Calculations on the aqueous conversion of [NbO(H3SiO4)2(OH)(H2O)2] (distorted octahedral, singlet, ligand bound by 2 O, protonated at O ×6) to [NbO(H3SiO4)2(OH)(H2O)] (octahedral, singlet, ligand bound by 2 O and 1 OH, protonated at O ×5 and coordinated O) (balanced by liquid water; ligand, in any protonation state: silicate) with ωB97M-V/SMD//B3LYP-D4 with no outer waters (remark: not checked against measurements) yield a ΔG° at 25 °C of 17.5 kJ/mol. With PBE0-D3(BJ)/SMD//B3LYP-D4 with no outer waters, we obtain for the aqueous conversion of [Sn(C2H7O7P2)(H2O)4]⁺ (roughly square pyramidal, singlet, ligand bound by 1 phosphoryl O, protonated at alcohol O and phosphoryl O ×3) to [Sn(C2H7O7P2)(H2O)2]⁺ (seesaw, singlet, ligand bound by 2 phosphoryl O, protonated at alcohol O and phosphoryl O ×3) (balanced by liquid water; ligand, in any protonation state: 1-hydroxyethane-1,1-diphosphonate) (remark: not checked against measurements) a ΔG° at 25 °C of -8.8 kJ/mol.